Formula & Space group & Functional & E$_{form}$ [eV per atom] \\
\hline
Li4SmTb3Se8 & R-3m & r2SCAN & -1.96 \\
CaYNi$_{2}$As$_{2}$ & P-3m1, trigonal & r2SCAN & -1.05 \\
TlAg2RuF8 & P2/m & r2SCAN & -1.70 \\
Ta$_{3}$TeI$_{4}$Br$_{3}$ & P3m1, trigonal & r²SCAN+rVV10 & -0.74 \\
Y$_{3}$MnPt$_{12}$ & P4/mmm, tetragonal & r2SCAN & -0.91 \\
MgIn$_{2}$VF$_{6}$ & Fm-3m, cubic & r²SCAN+U & -2.73 \\
NaClF$_{5}$ & Cmcm, orthorhombic & r2SCAN & -1.24 \\
Sr$_{2}$Pd$_{5}$Ga$_{3}$ & Ibam, orthorhombic & r2SCAN & -0.72 \\